First-principles data

Pd2TeSe3 (space group P21)
functional: GGA-PBEsol
cell volume per atom: 20.4 Å³/atom

Mo2CoNiP2 (space group P-62m), at 6 GPa
functional: SevenNet-l3i5 (machine-learned potential)
cell volume per atom: 12.0 Å³/atom